Calculated properties

According to HISS, the Au_{Al} defect in wurtzite AlN (total magnetic moment 3 μB for q = +1 and 2 μB for q = 0) has a ΔQ (+1/0) of 2.22 amu^½ Å and a peak atomic displacement for the +1/0 charge-state pair of 0.14 Å.
According to DD-r2SCAN, the (P_{Si} + V_{Ge}) complex in zinc-blende SiGe (space group F-43m) (ordered alloy, total magnetic moment 0 μB for q = -1 and 1 μB for q = -2) (remark: the same atoms are lower as another defect) has a ΔQ (-1/-2) of 2.66 amu^½ Å and a peak atomic displacement for the -1/-2 charge-state pair of 0.24 Å.